Relaxed structures from a DFT study of N on O's site near the interface of amorphous SiO2 on amorphous InGaZnO4

They can include metastable forms and reference structures, such as a clean host or a free molecule. Learned potentials proposed many of the starting structures, and made any amorphous part.

A periodic cell (Ga40In40NO299Si70Zn40, charge +1), relaxed in HSE06:
490
Lattice="11 11 0 -11 11 0 0 0 26.3236" pbc="T T T"
O -4.123 4.555 0.007
O 4.776 10.308 0.016
Si -1.689 10.079 0.093
Si 9.329 10.096 0.08
O -3.378 9.963 0.187
O 7.64 9.967 0.192
O -1.241 11.547 0.413
O 9.768 11.567 0.397
O -4.284 12.888 0.402
O 6.715 12.896 0.418
O 1.556 7.492 0.526
O 1.565 18.491 0.53
Zn -2.161 2.16 0.57
Zn 0.429 5.806 0.591
Zn -2.161 13.146 0.577
O -6.342 14.755 0.56
O 4.65 14.763 0.563
Zn 0.455 16.796 0.552
O 2.163 2.504 0.727
Ga -4.732 11.153 0.727
Ga 6.283 11.153 0.727
O 2.173 13.506 0.712
O -8.843 10.452 0.829
O 2.154 10.457 0.818
In -5.613 5.802 0.919
In 5.409 5.787 0.917
O -1.477 6.052 0.994
O -1.45 17.045 0.95
O -4.362 7.459 1.112
O 6.654 7.451 1.111
O -0.964 20.062 1.14
O -1.006 9.043 1.167
In -2.348 18.613 1.8
In -2.398 7.607 1.858
Ga 0.92 8.718 1.913
Ga 0.928 19.727 1.917
Zn 2.992 3.867 1.976
Zn 2.992 14.871 1.974
O -1.958 3.211 2.175
O 1.036 4.731 2.2
In -9.098 12.007 2.206
In 1.906 12.016 2.19
O -1.962 14.222 2.163
O 1.043 15.732 2.175
O -4.978 10.758 2.484
O 6.035 10.775 2.488
O 4.3 5.393 2.666
Zn 4.6 9.384 2.731
O 4.304 16.408 2.681
O 2.722 8.461 2.845
Zn -6.409 9.38 2.756
Ga -0.329 14.615 2.845
Ga -0.325 3.601 2.862
O -8.294 8.463 2.865
O -0.022 7.491 3.1
O -10.261 10.261 3.129
O 0.742 10.252 3.117
O -0.043 18.498 3.093
O -5.036 13.792 3.191
O 5.974 13.816 3.215
O 0.432 2.004 3.328
O 0.428 13.011 3.286
O -7.508 10.931 3.389
O 3.504 10.939 3.354
O -7.891 13.525 3.447
O 3.117 13.532 3.444
Zn 7.84 13.481 3.449
Zn -3.16 13.516 3.458
O -2.86 8.538 3.65
O 8.166 8.572 3.556
Zn 3.647 6.968 3.733
Zn -3.598 10.301 3.842
Ga -5.473 15.466 3.785
Ga 5.518 15.489 3.805
O -3.984 16.539 3.812
Zn 3.645 17.985 3.773
O -4.021 5.594 3.945
Zn 0.785 5.896 3.9
Zn 7.405 10.299 3.852
Zn 0.794 16.909 3.854
In 5.035 12.172 4.047
Ga 2.233 9.852 4.15
In -5.983 12.183 4.055
Ga -8.787 9.847 4.183
O -2.466 11.848 4.223
O -5.883 8.209 4.307
O 5.126 8.191 4.281
O 8.522 11.846 4.255
O -0.678 4.525 4.489
O -0.669 15.55 4.473
In -0.389 0.61 4.649
Zn 6.838 7.363 4.591
In -0.381 11.625 4.619
In -1.073 8.17 4.765
In -1.107 19.142 4.774
Zn -4.176 7.39 4.855
O 2.405 6.147 4.961
O 2.371 17.147 4.954
Ga -8.484 13.19 5.169
Ga 2.553 13.198 5.173
O 6.157 10.834 5.297
O -4.821 10.883 5.289
In -2.625 4.918 5.379
O -9.307 11.549 5.435
O 1.712 11.561 5.386
In -2.628 15.973 5.376
O -6.233 15.586 5.452
O 4.724 15.551 5.466
O 7.263 14.146 5.628
O -3.71 14.184 5.582
O -8.422 9.013 5.74
O 2.602 9.023 5.71
O -0.548 9.867 5.713
O -2.57 17.999 5.74
O -0.578 20.842 5.707
O -2.423 6.935 5.831
O -6.807 12.829 5.933
O 4.236 12.835 5.927
Zn 5.092 9.234 6.035
Zn -5.94 9.32 6.005
O 0.155 7.026 6.095
O 0.12 18.034 6.146
O 1.816 3.558 6.224
O 1.851 14.553 6.247
O -0.925 1.857 6.306
Zn -0.159 3.651 6.291
Ga 3.143 4.965 6.312
In -3.08 12.268 6.328
O -0.892 12.883 6.269
Zn -0.142 14.68 6.259
Ga 3.12 15.974 6.295
Ga 1.872 7.511 6.45
In 7.906 12.223 6.378
Ga 1.847 18.516 6.521
Ga 5.619 14.502 6.754
Ga -5.376 14.559 6.792
O -4.763 7.974 6.995
O 6.098 7.927 7.203
In 1.969 10.506 7.231
O -1.571 4.775 7.288
In -8.994 10.49 7.289
O -1.543 15.823 7.269
O 2.905 6.39 7.483
Ga -1.053 6.636 7.471
O 2.963 17.379 7.452
Zn -0.998 9.863 7.601
O 4.216 10.086 7.616
O -6.767 10.161 7.588
O 8.103 10.504 7.553
O -2.881 10.591 7.559
O 6.107 12.813 7.629
O -4.875 12.867 7.609
Ga -0.951 17.617 7.606
Zn -1.015 20.836 7.594
O -4.438 4.896 7.7
Ga 4.503 11.913 7.681
Ga -6.492 11.983 7.68
O -4.37 15.886 7.702
O 3.932 3.936 7.8
Ga -3.49 8.89 7.935
O 3.977 14.889 7.907
Ga 7.479 8.815 7.975
O -1.801 8.152 8.245
O 1.522 8.671 8.16
O 2.745 12.238 8.197
O 1.562 19.618 8.21
Zn -0.631 1.672 8.316
O -8.248 12.263 8.314
Zn -0.609 12.688 8.29
O -1.812 19.107 8.275
Ga 2.428 3.065 8.439
Zn -5.287 6.63 8.399
O -10.708 10.977 8.432
O 0.295 11.004 8.442
O -2.48 13.232 8.405
Zn 5.73 6.486 8.503
O 8.479 13.218 8.459
Ga 2.411 13.999 8.482
Ga -3.049 4.015 8.604
Ga -2.98 15.028 8.594
O 0.591 3.255 8.776
O 0.286 6.178 8.789
O 0.59 14.247 8.764
O 0.392 17.156 8.843
In 2.123 7.072 9.344
Ga -4.082 12.43 9.35
Ga 6.801 12.459 9.411
In 2.318 17.98 9.412
O -6.635 7.645 9.505
Ga -0.24 4.668 9.653
O -4.143 9.105 9.658
O 6.796 9.095 9.696
In 4.704 9.515 9.717
In -6.226 9.624 9.747
O 5.032 11.648 9.696
O -5.922 11.722 9.683
Ga -0.159 15.65 9.705
O 4.19 7.393 9.753
Zn 4.837 15.096 9.816
O -2.066 4.885 9.934
O 6.614 14.285 9.937
O -1.989 15.886 9.925
Zn 0.924 9.708 9.986
O -4.22 14.246 9.966
Zn 0.873 20.6 9.97
O 3.151 13.996 10.27
O -7.841 14.085 10.255
O -4.7 6.132 10.436
O -4.554 17.256 10.454
Zn -5.95 14.608 10.645
O 3.51 16.556 10.571
O -8.15 10.102 10.732
O 2.851 10.091 10.741
O 10.283 10.357 10.84
O -3.27 11.691 10.829
In 8.315 9.723 10.944
O -0.667 10.324 10.898
O 7.667 11.739 10.864
In -7.938 12.101 10.867
In -2.625 9.655 10.952
In 3.217 12.093 11.015
O 1.376 7.988 11.101
O 1.406 19.002 11.118
Ga -3.066 5.847 11.221
Ga -2.957 16.817 11.244
O 0.561 4.985 11.305
Ga -6.211 6.733 11.322
O -1.241 2.547 11.436
Ga 5.016 6.866 11.418
O -1.143 13.497 11.449
O 0.588 15.96 11.359
Zn 2.423 15.265 11.545
Zn 2.236 4.071 11.62
O 4.05 5.102 11.573
O -2.024 7.288 11.686
O -1.946 18.256 11.732
Ga -0.443 0.923 11.805
In -3.159 13.595 11.824
In 7.73 13.678 11.811
O 1.26 1.649 11.917
Ga -0.364 11.873 11.882
O 1.34 12.548 12.016
O -6.246 8.489 12.059
O 4.816 8.614 12.08
O -5.281 13.493 12.231
In 0.121 6.922 12.361
O 5.728 13.505 12.375
In 0.177 17.898 12.38
Zn -0.454 3.854 12.639
O -3.392 4.649 12.583
Zn -0.357 14.826 12.649
O -3.366 15.582 12.557
In -8.3 8.933 12.733
In 2.719 8.913 12.752
N 4.538 5.601 12.918
O -3.413 9.479 12.869
O 7.628 9.504 12.885
O -7.409 12.19 12.959
O 3.651 12.093 13.089
O 4.58 16.714 13.082
O 2.157 6.861 13.406
O -1.054 11.04 13.444
O 9.961 11.081 13.399
Si -5.896 12.544 13.444
O 2.215 17.871 13.412
Ga -5.243 9.19 13.525
O 2.479 15.171 13.478
O 2.345 4.148 13.552
Zn -2.49 7.886 13.575
Ga 5.795 9.257 13.589
O -5.088 11.144 13.576
Si 5.142 12.549 13.572
Zn -2.426 18.916 13.568
O -0.751 5.503 13.655
O -0.597 8.381 13.722
O 5.98 11.163 13.726
O -0.725 16.49 13.667
O -0.518 19.423 13.706
O 1.382 10.108 13.771
O -9.596 10.24 13.752
Zn -3.095 11.181 13.823
Zn 7.955 11.23 13.807
Si 3.032 5.589 13.921
In -4.982 15.247 13.915
In 5.971 15.236 13.904
Si 3.139 16.626 13.915
In 1.864 1.918 13.992
In 1.954 13.044 14.014
O -2.752 13.083 14.005
O 8.238 13.129 14.023
O -0.133 2.672 14.148
Si -0.13 20.925 14.143
Si -0.152 9.867 14.171
O -0.109 13.669 14.169
O -4.358 7.761 14.432
O 6.657 7.756 14.392
O -6.916 9.236 14.505
O 4.101 9.216 14.536
O -5.819 13.535 14.684
O 5.108 13.566 14.793
Si -1.518 2.561 14.991
Si -1.51 13.54 14.98
Si -1.22 5.466 15.204
Si -1.222 16.447 15.2
O -2.331 6.652 15.407
O -2.321 17.656 15.393
O -4.614 5.297 15.539
O 3.487 5.672 15.463
O -1.903 15.021 15.522
O -4.614 16.328 15.544
O 3.446 16.64 15.499
O -1.875 4.039 15.553
Si -3.98 6.728 15.639
Si -3.967 17.756 15.626
O -0.617 10.021 15.732
O -0.619 21.064 15.697
O -8.86 12.953 15.949
O 2.123 12.985 15.982
O 0.058 5.712 16.138
Si -6.918 9.684 16.08
Si 4.068 9.677 16.107
O -1.272 1.563 16.231
O -1.273 12.545 16.223
O 0.039 16.684 16.154
O -5.602 10.606 16.25
O 5.397 10.573 16.306
O -3.096 10.78 16.445
O -8.232 10.481 16.541
O 2.759 10.498 16.534
O 7.909 10.784 16.474
Si -1.488 11.007 16.664
Si 9.515 11.023 16.664
Si 3.633 5.123 16.995
O 6.689 7.433 17.044
O -6.595 14.726 17.023
Si 3.605 16.119 17.03
O -4.304 7.378 17.075
O -6.719 8.445 17.073
O 4.236 8.435 17.108
Si -8.512 11.973 17.148
O 4.393 14.735 17.093
Si -4.483 11.191 17.234
Si 2.477 11.984 17.16
Si 6.522 11.185 17.264
O -4.684 12.787 17.39
O 6.307 12.778 17.412
O 2.129 4.981 17.593
Si 0.608 5.523 17.633
O 2.104 15.966 17.636
Si 0.587 16.518 17.651
O 4.516 6.092 17.948
Si -5.705 7.489 17.883
Si 5.297 7.496 17.879
Si -6.034 13.531 17.93
O -7.202 12.418 18.006
O 3.788 12.409 18.027
Si 4.96 13.52 17.961
O 4.473 17.113 17.974
O -1.09 10.768 18.197
O 9.939 10.761 18.186
O -9.718 11.92 18.216
O 1.266 11.907 18.224
O 0.579 7.002 18.292
O 0.564 18.006 18.291
O -0.361 4.539 18.482
O -0.398 15.549 18.497
O -4.529 10.528 18.706
O 6.491 10.529 18.74
Si -0.063 0.707 19.052
Si -0.08 11.705 19.06
O -0.899 2.071 19.277
O -5.246 8.079 19.325
O 5.763 8.073 19.324
O -0.908 13.073 19.29
O -5.653 14.115 19.395
O 5.354 14.078 19.434
O 2.609 8.097 19.615
O 2.603 19.122 19.596
Si 1.162 7.381 19.734
Si 1.165 18.389 19.725
Si -0.637 3.578 19.754
Si -0.652 14.582 19.765
Si -5.121 9.607 19.89
Si 5.881 9.598 19.903
O -6.646 9.965 20.317
O 4.352 9.953 20.317
O 3.123 4.005 20.444
O 0.177 8.399 20.508
O -10.712 11.032 20.463
O 0.271 11.03 20.473
O 3.123 14.988 20.458
O 0.179 19.399 20.509
O 1.345 6.024 20.575
O 1.371 17.032 20.562
O 0.663 3.515 20.697
O -1.874 4.111 20.675
O 0.655 14.53 20.697
Si 4.705 14.838 20.683
Si -6.295 14.851 20.664
O -1.889 15.112 20.687
O 5.258 5.361 20.868
Si -7.659 8.834 20.855
Si 3.341 8.826 20.867
O 5.256 16.353 20.869
Si 1.78 4.574 21.105
Si 1.782 15.58 21.101
O -4.259 9.785 21.232
Si 0.619 9.725 21.339
O 6.727 9.771 21.255
Si 0.625 20.727 21.334
O -6.944 7.664 21.732
O -8.803 9.593 21.705
O 2.193 9.592 21.706
O 4.062 7.666 21.753
O -6.023 13.997 22.005
O 4.975 14.004 22.037
Si -5.988 6.407 22.066
Si 5.017 6.404 22.077
Si -2.171 3.969 22.259
Si -2.174 14.963 22.271
O 6.484 6.947 22.428
O -4.524 6.958 22.416
O -3.457 14.035 22.532
O 7.553 14.028 22.519
O 1.927 4.723 22.698
O -0.155 9.802 22.732
O 1.919 15.735 22.695
O -0.156 20.813 22.722
O -2.1 8.037 22.834
Si -4.226 10.364 22.761
Si 6.77 10.365 22.776
O -2.094 19.037 22.83
O -4.909 11.825 22.857
O 6.092 11.829 22.88
O -0.84 3.437 22.999
O -2.462 5.413 22.986
Si -4.884 13.421 22.985
Si 6.128 13.426 22.998
O -0.843 14.412 22.995
O -2.449 16.408 23.01
O -2.646 10.605 23.071
O 8.352 10.607 23.068
Si -3.145 6.879 23.205
Si -3.135 17.879 23.214
O 4.372 5.567 23.333
O 4.366 16.578 23.328
Si -1.56 9.468 23.402
Si 9.441 9.472 23.393
O -4.876 9.36 23.821
O 6.124 9.363 23.84
Si 2.924 5.065 23.903
Si 2.922 16.069 23.897
O -5.224 13.868 24.508
O 5.805 13.887 24.521
Si -0.438 3.464 24.57
Si -0.425 14.436 24.562
O 2.369 6.349 24.735
O 2.365 17.347 24.739
O 0.728 2.381 24.831
O 2.966 3.703 24.795
O -3.419 6.913 24.813
O 0.746 13.355 24.813
O 2.974 14.7 24.779
O -3.403 17.919 24.821
O -1.323 9.411 24.989
O -1.316 20.421 24.978
O -8.177 9.093 25.079
O 2.838 9.087 25.084
O -8.033 11.929 25.111
O 2.996 11.926 25.108
O -0.098 15.926 25.15
O -0.118 4.952 25.171
O -1.873 3.196 25.315
O -1.854 14.171 25.317
Si 2.238 2.377 25.43
Si 2.255 13.37 25.418
In -2.307 5.279 25.637
In 6.191 8.447 25.626
In -4.815 8.454 25.616
In -2.295 16.254 25.613
Si 2.758 7.579 25.717
Si 2.754 18.585 25.712
Si -7.839 10.488 25.883
Si 3.172 10.485 25.884
Si -5.049 14.205 26.077
Si 5.955 14.216 26.094
O -6.692 7.289 26.182
O 4.308 7.278 26.197
O -6.232 10.318 26.318
O -4.121 15.545 26.29

A periodic cell (Ga40In40NO299Si70Zn40, net moment 1 μB), relaxed in HSE06:
490
Lattice="11 11 0 -11 11 0 0 0 26.3236" pbc="T T T"
Si -1.687 10.081 0.089
Si 9.313 10.083 0.09
O -3.377 9.968 0.173
O 7.623 9.97 0.175
O -1.247 11.554 0.399
O 9.755 11.555 0.403
O -4.284 12.902 0.407
O 6.717 12.902 0.411
O 1.557 7.5 0.525
O 1.555 18.499 0.521
Zn -2.155 2.157 0.588
Zn 0.433 5.811 0.594
Zn -2.156 13.157 0.587
O -6.352 14.767 0.557
O 4.649 14.764 0.559
Zn 0.434 16.81 0.593
O 2.172 2.509 0.72
Ga -4.723 11.161 0.715
Ga 6.277 11.162 0.72
O 2.174 13.508 0.723
O -8.848 10.464 0.811
O 2.158 10.464 0.816
In -5.608 5.803 0.916
In 5.393 5.804 0.916
O -1.473 6.057 0.99
O -1.473 17.055 0.992
O -4.354 7.459 1.112
O 6.647 7.461 1.113
O -1.005 9.051 1.167
O -1.004 20.049 1.164
In -2.386 7.609 1.87
Ga 0.932 8.718 1.927
In -2.384 18.608 1.871
Ga 0.93 19.719 1.921
Zn 2.995 3.88 1.98
Zn 2.995 14.878 1.983
O -1.95 3.226 2.179
O 1.046 4.735 2.193
In -9.093 12.012 2.195
In 1.913 12.011 2.2
O -1.95 14.223 2.179
O 1.047 15.734 2.191
O -4.956 10.778 2.473
O 6.044 10.777 2.478
O 4.318 5.41 2.674
Zn -6.388 9.387 2.738
Zn 4.614 9.386 2.749
O 4.318 16.408 2.675
O -8.282 8.467 2.845
Ga -0.313 3.609 2.866
O 2.721 8.466 2.853
Ga -0.312 14.606 2.864
O -0.026 7.484 3.093
O -10.253 10.256 3.116
O 0.751 10.255 3.119
O -0.027 18.485 3.09
O -5.012 13.835 3.188
O 5.989 13.833 3.195
O 0.435 2.003 3.305
O 0.438 13.001 3.304
O -7.492 10.94 3.352
O 3.51 10.938 3.363
O -7.882 13.535 3.439
O 3.121 13.533 3.444
Zn -3.147 13.495 3.468
Zn 7.854 13.495 3.465
O -2.838 8.552 3.65
O 8.164 8.554 3.651
Zn 3.662 6.991 3.763
Ga -5.453 15.506 3.797
Ga 5.546 15.505 3.8
Zn 3.659 17.992 3.756
O -3.99 5.605 3.926
Zn 0.801 5.902 3.907
Zn -3.591 10.302 3.851
Zn 7.41 10.303 3.855
O -3.991 16.607 3.927
Zn 0.799 16.903 3.904
In -5.967 12.2 4.016
In 5.035 12.199 4.025
Ga -8.766 9.856 4.162
Ga 2.234 9.855 4.171
O -2.448 11.84 4.237
O 8.55 11.844 4.239
O -5.862 8.211 4.272
O 5.139 8.211 4.285
O -0.646 4.522 4.5
O -0.644 15.521 4.497
In -0.368 0.621 4.649
In -0.366 11.618 4.648
In -1.052 8.163 4.776
In -1.049 19.167 4.774
O 2.415 6.133 4.946
Zn -4.162 7.395 4.851
Zn 6.842 7.396 4.856
O 2.415 17.135 4.941
Ga -8.448 13.201 5.17
Ga 2.555 13.198 5.177
O -4.838 10.887 5.265
O 6.166 10.886 5.273
In -2.593 4.942 5.379
O -9.27 11.558 5.393
O 1.732 11.556 5.4
In -2.591 15.942 5.376
O -6.246 15.572 5.458
O 4.756 15.573 5.461
O -3.703 14.164 5.585
O 7.292 14.167 5.598
O -8.377 9.014 5.712
O 2.621 9.012 5.721
O -0.457 9.839 5.713
O -0.455 20.842 5.715
O -2.414 6.955 5.822
O -2.41 17.956 5.82
O -6.753 12.875 5.899
O 4.251 12.875 5.91
Zn -5.94 9.314 5.98
Zn 5.063 9.313 5.994
O 0.184 7.016 6.109
O 0.187 18.019 6.104
O -0.897 1.863 6.305
O 1.862 3.556 6.258
Zn -0.134 3.656 6.333
Ga 3.146 4.973 6.295
O -0.895 12.862 6.302
O 1.865 14.558 6.256
Zn -0.13 14.655 6.328
Ga 3.145 15.976 6.292
In -3.071 12.254 6.354
In 7.926 12.256 6.36
Ga 1.886 7.526 6.529
Ga 1.89 18.527 6.521
Ga -5.354 14.524 6.739
Ga 5.64 14.522 6.748
O -4.77 7.952 6.967
O 6.239 7.957 6.979
O -1.554 4.79 7.286
In -9.007 10.485 7.252
In 1.998 10.483 7.262
O -1.549 15.789 7.279
O -2.827 10.515 7.448
O 2.985 6.373 7.458
Ga -0.986 6.625 7.514
O 8.179 10.522 7.456
O 2.996 17.38 7.451
Ga -0.986 17.627 7.507
Zn -0.962 9.828 7.591
O 4.245 10.149 7.577
O -6.755 10.152 7.563
Ga -6.504 11.974 7.64
O -4.877 12.838 7.598
O 6.124 12.837 7.611
Zn -0.959 20.827 7.593
O -4.418 4.91 7.686
Ga 4.499 11.97 7.656
O -4.407 15.907 7.668
Ga -3.473 8.853 7.892
Ga 7.531 8.863 7.906
O -7.013 14.883 7.898
O 3.988 14.89 7.904
O 1.586 8.619 8.193
O -8.265 12.259 8.166
O 2.738 12.261 8.177
O 1.587 19.623 8.184
Zn -0.645 1.655 8.337
O -1.783 8.127 8.257
Zn -0.642 12.657 8.334
O -1.78 19.127 8.256
Zn -5.305 6.628 8.391
Zn 5.731 6.633 8.406
O -10.689 10.981 8.45
O 0.308 10.981 8.446
O -2.521 13.23 8.438
O 8.48 13.23 8.448
Ga 2.383 3.015 8.454
Ga 2.39 14.019 8.461
Ga -3.04 4.029 8.604
Ga -3.035 15.031 8.595
O 0.552 3.256 8.741
O 0.558 14.254 8.738
O 0.363 6.163 8.793
O 0.368 17.163 8.782
In 2.298 6.964 9.41
Ga -4.203 12.493 9.393
Ga 6.801 12.488 9.405
In 2.292 17.972 9.403
O -6.646 7.641 9.504
O 4.353 7.64 9.514
O -4.156 9.127 9.597
O 6.85 9.141 9.61
Ga -0.22 4.679 9.664
In -6.252 9.623 9.705
In 4.749 9.623 9.739
O -5.981 11.718 9.67
O 5.021 11.717 9.685
Ga -0.212 15.679 9.656
Zn -6.185 15.078 9.818
Zn 4.823 15.089 9.829
O -2.053 4.887 9.928
O -4.386 14.312 9.922
O 6.618 14.306 9.934
O -2.044 15.885 9.917
Zn 0.919 9.639 9.988
Zn 0.918 20.646 9.989
O -7.897 14.01 10.25
O 3.113 14.02 10.255
O -4.702 6.135 10.436
O -4.663 17.175 10.395
O 3.519 5.542 10.573
O 3.493 16.561 10.572
O -8.141 10.123 10.748
O 2.838 10.131 10.743
O -3.339 11.725 10.818
O 7.661 11.727 10.839
In -2.658 9.702 10.893
In 8.344 9.699 10.917
O -0.695 10.34 10.86
O 10.303 10.349 10.86
In -7.837 12.118 11.008
In 3.153 12.124 11.009
O 1.399 7.983 11.103
O 1.391 18.997 11.096
Ga -3.065 5.832 11.219
Ga -3.05 16.832 11.209
O 0.532 4.969 11.33
Ga -6.218 6.735 11.317
Ga 4.821 6.753 11.306
O 0.533 15.968 11.324
O -1.226 2.503 11.45
O -1.222 13.494 11.437
Zn 2.362 4.281 11.519
Zn 2.367 15.285 11.528
O -2.012 7.258 11.678
O -2.007 18.266 11.678
In -3.25 13.647 11.803
In 7.745 13.652 11.816
Ga -0.41 0.893 11.859
Ga -0.405 11.887 11.858
O 1.291 1.577 11.997
O 4.758 8.542 12.04
O 1.29 12.582 12
O -6.251 8.481 12.069
O -5.263 13.471 12.345
In 0.137 17.904 12.349
In 0.122 6.909 12.355
O 5.73 13.503 12.36
Zn -0.436 3.838 12.628
O -3.39 4.627 12.577
Zn -0.441 14.834 12.617
O -3.362 15.617 12.56
In -8.3 8.911 12.733
In 2.696 8.918 12.727
O -3.429 9.481 12.802
O 7.586 9.485 12.836
N 4.598 5.718 13.04
O -7.377 12.133 13.075
O 3.621 12.136 13.075
O 4.579 16.709 13.075
O 2.136 6.881 13.442
O -1.066 11.039 13.423
O 9.943 11.042 13.428
O 2.203 17.857 13.386
O 2.462 4.184 13.459
Zn -2.491 7.901 13.528
Ga -5.241 9.188 13.53
Ga 5.759 9.21 13.523
Si -5.861 12.53 13.546
Si 5.13 12.546 13.55
O 2.471 15.171 13.46
Zn -2.485 18.887 13.534
O -0.753 5.493 13.665
O -0.605 8.383 13.705
O -5.061 11.118 13.675
O 5.942 11.14 13.677
O -0.738 16.494 13.658
O -0.588 19.381 13.701
O -9.621 10.127 13.766
O 1.37 10.121 13.761
Zn -3.083 11.194 13.755
Zn 7.923 11.2 13.78
Si 3.061 5.643 13.938
In -5.021 15.217 13.882
In 5.973 15.23 13.894
Si 3.132 16.622 13.897
In 1.913 2.032 13.999
O -2.76 13.091 14.006
In 1.919 13.067 14.001
O 8.245 13.096 14.016
O -0.131 13.686 14.15
O -0.123 2.686 14.157
Si -0.162 9.869 14.156
Si -0.155 20.868 14.155
O 6.636 7.741 14.381
O -4.316 7.774 14.419
O -6.907 9.214 14.523
O 4.093 9.215 14.517
O -5.843 13.53 14.782
O 5.131 13.551 14.784
Si -1.515 2.542 14.984
Si -1.523 13.543 14.975
Si -1.228 5.446 15.207
Si -1.236 16.451 15.192
O -2.326 6.635 15.439
O -2.345 17.644 15.391
O -4.63 5.314 15.521
O 3.398 5.667 15.514
O -1.901 15.022 15.534
O -4.634 16.299 15.526
O 3.431 16.642 15.485
O -1.892 4.016 15.55
Si -3.972 6.734 15.633
Si -3.993 17.727 15.61
O -0.636 10.021 15.715
O -0.633 21.012 15.715
O -8.878 13 15.968
O 2.116 12.999 15.971
O 0.054 5.672 16.146
Si -6.93 9.69 16.085
Si 4.068 9.688 16.082
O -1.259 1.537 16.218
O -1.27 12.544 16.215
O 0.025 16.697 16.15
O -5.613 10.6 16.292
O 5.391 10.59 16.289
O -8.243 10.51 16.514
O 2.759 10.51 16.512
O -3.1 10.778 16.484
O 7.903 10.779 16.476
Si -1.492 11.008 16.659
Si 9.512 11.001 16.659
Si 3.595 5.125 17.035
O 6.665 7.407 17.031
Si 3.597 16.124 17.014
O -4.331 7.398 17.056
O -6.761 8.457 17.098
O 4.234 8.452 17.093
Si -8.521 11.994 17.141
Si 2.479 11.993 17.141
O -6.611 14.743 17.068
O 4.391 14.743 17.076
Si -4.486 11.194 17.257
Si 6.516 11.192 17.252
O -4.688 12.79 17.413
O 6.312 12.788 17.404
Si 0.582 5.511 17.649
O 2.097 15.97 17.625
Si 0.579 16.52 17.641
O 2.102 4.965 17.66
Si -5.724 7.499 17.876
Si 5.281 7.502 17.867
Si -6.042 13.531 17.942
Si 4.96 13.528 17.943
O 4.476 6.114 17.971
O -7.212 12.42 18.011
O 3.791 12.416 18.009
O 4.464 17.115 17.963
O -1.068 10.762 18.186
O 9.931 10.755 18.188
O -9.726 11.92 18.214
O 1.279 11.916 18.22
O 0.549 6.998 18.294
O 0.557 18.004 18.294
O -0.401 4.541 18.498
O -0.396 15.548 18.497
O -4.533 10.539 18.736
O 6.474 10.543 18.733
Si -0.069 0.701 19.048
Si -0.068 11.705 19.048
O -0.906 2.063 19.288
O -5.256 8.081 19.322
O 5.757 8.083 19.311
O -0.903 13.069 19.283
O -5.659 14.096 19.417
O 5.347 14.087 19.42
O 2.59 8.109 19.602
O 2.593 19.114 19.606
Si 1.147 7.384 19.728
Si 1.153 18.385 19.729
Si -0.654 3.572 19.764
Si -0.65 14.577 19.761
Si -5.132 9.605 19.898
Si 5.871 9.605 19.892
O -6.657 9.959 20.329
O 4.343 9.955 20.314
O 3.118 4.003 20.465
O 0.165 8.399 20.509
O -10.712 11.026 20.461
O 0.281 11.032 20.464
O 3.12 14.996 20.456
O 0.168 19.394 20.514
O 1.345 6.031 20.573
O 1.355 17.029 20.57
O 0.652 3.523 20.7
O -1.891 4.096 20.688
O 0.653 14.524 20.699
Si -6.3 14.844 20.676
Si 4.702 14.84 20.674
O -1.888 15.101 20.686
O 5.26 5.355 20.87
Si -7.668 8.826 20.864
Si 3.33 8.826 20.856
O 5.258 16.352 20.869
Si 1.771 4.581 21.107
Si 1.777 15.578 21.103
O -4.274 9.776 21.246
O 6.722 9.775 21.244
Si 0.614 9.726 21.334
Si 0.615 20.723 21.337
O -6.949 7.657 21.739
O 4.052 7.661 21.733
O -8.815 9.582 21.715
O 2.186 9.585 21.706
O -6.025 13.999 22.023
O 4.973 14 22.025
Si -5.988 6.403 22.069
Si 5.01 6.405 22.069
Si -2.179 3.961 22.273
Si -2.176 14.964 22.27
O -4.524 6.954 22.42
O 6.473 6.955 22.424
O -3.452 14.026 22.534
O 7.545 14.024 22.537
O 1.908 4.737 22.701
O -0.164 9.812 22.725
O 1.918 15.732 22.697
O -0.168 20.815 22.724
O -2.1 8.035 22.834
Si -4.237 10.361 22.771
Si 6.761 10.36 22.769
O -2.102 19.037 22.833
O -4.914 11.825 22.877
O 6.081 11.824 22.873
O -0.846 3.429 23.008
O -2.464 5.409 22.994
Si -4.882 13.423 22.996
Si 6.115 13.42 22.997
O -0.844 14.431 23.008
O -2.463 16.412 22.992
O -2.656 10.6 23.08
O 8.341 10.602 23.076
Si -3.145 6.877 23.209
Si -3.145 17.878 23.21
O 4.361 5.574 23.326
O 4.367 16.571 23.329
Si -1.563 9.467 23.402
Si 9.434 9.47 23.401
O -4.889 9.356 23.829
O 6.112 9.356 23.829
Si 2.915 5.074 23.9
Si 2.919 16.072 23.898
O -5.215 13.883 24.516
O 5.783 13.877 24.518
Si -0.436 3.461 24.578
Si -0.436 14.462 24.578
O 2.364 6.358 24.735
O 2.366 17.358 24.73
O 0.732 2.379 24.831
O 2.965 3.71 24.786
O -3.416 6.915 24.816
O 0.733 13.381 24.833
O 2.965 14.71 24.789
O -3.414 17.916 24.817
O -1.315 9.409 24.987
O -1.319 20.414 24.985
O -8.17 9.097 25.075
O 2.83 9.098 25.077
O -8.021 11.937 25.101
O 2.978 11.937 25.102
O -0.115 4.952 25.172
O -0.115 15.953 25.171
O -1.866 3.193 25.33
O -1.866 14.194 25.329
Si 2.245 2.381 25.426
Si 2.245 13.381 25.428
In -2.303 5.278 25.642
In -4.811 8.453 25.623
In 6.189 8.456 25.624
In -2.303 16.278 25.642
Si 2.752 7.592 25.713
Si 2.752 18.59 25.71
Si -7.835 10.495 25.876
Si 3.167 10.496 25.878
Si -5.05 14.219 26.087
Si 5.95 14.216 26.088
O -6.696 7.291 26.186
O 4.305 7.293 26.187
O -4.128 4.558 26.309
O -6.23 10.324 26.32
O 4.773 10.326 26.319
O -4.128 15.559 26.312
